Calculated properties

Calculations on LiNbO2 (P63/mmc) with DFT (r2SCAN) yield an electron band mass of 1.66 m_0.